Calculated properties

1. baddeleyite-type hafnium oxide, Mo on the Hf site (Mo_{Hf}), net spin 1 μB at charge +1 and 2 μB at charge 0: HISS (remark: such barriers missed their lab check, and real ones can be far lower) classical electron trapping barrier from configuration-coordinate potential energy curves, defect charge +1 before capture 1.38 eV, Marcus activation energy for electron capture by the defect in charge state +1 1.54 eV
2. β-silicon nitride, C on the Si site neighboring the H interstitial (C_{Si}–H_{i}), net spin 1 μB at charge -2 and 0 μB at charge -3, in a metastable form at charge -2: HISS (remark: one charge is never the lowest (negative U); the carrier changes its orbital on the way; such barriers missed their lab check, and real ones can be far lower) classical electron trapping barrier from configuration-coordinate potential energy curves, defect charge -2 before capture 0.09 eV, Marcus activation energy for electron capture by the defect in charge state -2 0.02 eV, Marcus hole-capture barrier, q = -3 0.36 eV